Calculated properties

1. amorphous InGaZnO4 of low density (5.53 g/cm³), O atom (neighbours Ga at 1.93 Å (which has 4 O), Ga at 1.96 Å (4 O), Ga at 1.97 Å (4 O), Ga at 2.13 Å (5 O); 2.21 Å from the defect) at an O vacancy (charge +2; the missing O was bonded to 2 Ga and 1 Zn; nearest metals Ga at 1.8 Å, Zn at 2.0 Å, Ga at 2.1 Å, Ga at 3.3 Å and Ga at 3.7 Å): r2SCAN with half a core hole (remark: such values missed their lab check; a learned potential made the glass) shift of the onset of the O K-edge absorption (relative to the same atom without the defect) -0.31 eV, shift of the centroid of the O K-edge absorption (relative to the same atom without the defect) -0.47 eV
2. reaction RhH(PF3)4(g) + Al(N(CH3)2)3(g) → RhAl(s) + HN(CH3)2(g) + 4 PF3(g) + 2 CH3NCH2(g) + H2(g): r2SCAN+rVV10//rev-vdW-DF2 (remark: this method missed its lab check, putting depositions too far uphill) electronic reaction energy 3.84 eV, reaction free energy with each gas at 1 bar (200 °C) -1.09 eV, reaction free energy with each gas at 1 bar (300 °C) -2.01 eV, reaction free energy with each gas at 1 bar (400 °C) -2.91 eV
3. (101) surface of α-cristobalite SiO2 with 4.9 Q³ silanols/nm², band of the rock of CH3 bonded to Si (the highest in wavenumber of 3 such; 3 modes per cell) at the reacting site before the step O-SiMe3* + AlCl3 → O-AlCl2* + SiMe3Cl (earlier: SiMe3(NMe2) binds at O-H and loses NMe2 as HNMe2), 1.6 nm² supercell: r2SCAN+rVV10 share of the named motion in the band 68 %
4. Ru(0001) surface with a monolayer of hydrogen adsorbed at fcc hollow sites, In atom (bonded to 3 Cl, and to Ru of the surface) of intact adsorbed InCl3, adsorbed at a surface density of 0.99 × 10¹⁴ per cm²: r2SCAN on r2SCAN+rVV10 geometries Bader charge of In (ground state) 1.51 e, Bader charge of In (with the core hole, counting its charge) 1.67 e, adsorbate's gain of Bader electrons with the core hole (which overstates the charge transfer) 0.74
5. As-doped ZnSe (F-43m, 6.9×10²⁰ cm⁻³, 3.12% of Se sites substituted), periodic dopants in charge state q = 0, undoped lattice parameters from r2SCAN, w/o SOC: DFT (r2SCAN) (remark: not checked against measurements) shift on doping of the lowest level into which the valence band edge splits -0.377 eV, spectral weight of the lowest level into which the valence band edge splits 19 %, shift on doping of the second-lowest level into which the valence band edge splits 0.189 eV, spectral weight of the second-lowest level into which the valence band edge splits 80 %
6. BiSbTe3 (space group P2/m), Pt on Bi's site, an ordered alloy: DD-RSH-CAM distance from the Pt atom to its nearest neighbour, Te (charge +1) 2.71 Å, displacement of the Pt atom from the lattice site (charge +1) 0.34 Å, distance from the Pt atom to its nearest neighbour, Te (charge 0) 2.68 Å, displacement of the Pt atom from the lattice site (charge 0) 0.28 Å, distance from the Pt atom to its nearest neighbour, Te (charge -1) 2.65 Å, displacement of the Pt atom from the lattice site (charge -1) 0.22 Å
7. CH3CH(CH3)OH adsorbed on Mo(110) precovered with 2.3 (EtCp) per nm², 1.75 nm² cell: r2SCAN+rVV10//rev-vdW-DF2 (remark: the same calculation in rev-vdW-DF2 missed its lab check on clean surfaces) adsorption energy (negative if bound) -0.77 eV
8. amorphous In-Zn mixed oxide with a molar In-to-Zn ratio of 2:1, O atom (bonded to 3 In and 1 Zn at 1.92 to 2.64 Å), quenched sample no. 3, free of defects: HSE06 on r2SCAN geometries (remark: such values missed their lab check; a learned potential made the glass) quadrupole coupling C_Q of ¹⁷O 2.73 MHz
9. bare surface of noncrystalline Al2O3, etch step CF4(g) → CF3 (on 1 Al and 1 O) + F (on 1 Al) (CF4 breaking its C-F bond), 1.11 nm² supercell: transition-state theory on rev-vdW-DF2//r2SCAN+rVV10 (remark: not checked against measurements; one patch of a glass that a learned potential made) log10 of the rate of crossing the barrier in s⁻¹ (from the gas at 1 Torr, per free site, 25 °C) -17.0, log10 of the rate of crossing the barrier in s⁻¹ (from the gas at 1 Torr, per free site, 250 °C) -8.8, log10 of the rate of crossing the barrier in s⁻¹ (from the gas at 1 Torr, per free site, 600 °C) -4.2, log10 of the rate constant of crossing the barrier in s⁻¹ (from the adsorbed state, 25 °C) -9.6, log10 of the rate constant of crossing the barrier in s⁻¹ (from the adsorbed state, 250 °C) -0.3
10. t-zirconia, carbon interstitial defect, each chemical potential set to the energy per atom of the pure element: hybrid DFT (HSE06) (remark: a lower state may be missing; not checked against measurements) formation energy with Fermi level at valence band top (charge -2) 13.10 eV
11. hydroxylated hexagonal La2O3(0001) (10.0 OH/nm²), Cl atom (in Cl3Ti; bonded to Ti, and to La of the surface; accepting 2 H bonds from O; one of 2 alike) of the adsorbed product of the step O-H* + TiCl4 → O-TiCl3* + HCl, adsorbed at a surface density of 0.83 × 10¹⁴ per cm²: r2SCAN ΔSCF on r2SCAN+rVV10 geometries (remark: not checked against measurements; one of several forms of this termination; the surface is metastable, as it has a lower form; the product may have lower forms; a little less sure, as it converged slowly) core-level Cl 2p3/2 binding-energy shift (relative to Cl bonded to Ti in gaseous TiCl4) -4.00 eV, final-state (screening) part of the Cl 2p3/2 shift (relative to Cl bonded to Ti in gaseous TiCl4) -1.00 eV
12. amorphous Ga-Zn mixed oxide with a molar Ga-to-Zn ratio of 1:1, Zn atom (with a share of the trapped electrons; neighbours O at 1.96, 2.01 and 2.13 Å; nearest metal Zn at 2.41 Å; 2.05 Å from the defect) at an O vacancy with one H 2.2 Å away (charge -1; as H on metal; the missing O was bonded to 1 Ga and 3 Zn; the metals nearest to the vacant site are Zn at 1.5 Å, Zn at 1.9 Å, Zn at 2.1 Å, Ga at 2.3 Å and Ga at 3.4 Å): HSE06 ΔSCF on r2SCAN geometries (remark: not checked against measurements; a learned potential made the glass; the structure isn't a minimum in HSE06; metals trap two of the electrons; without the cell's charged background, about 0.2 eV higher per unit of positive charge) core-level Zn 2p binding-energy shift (relative to its element's mean in the defect-free film) -0.23 eV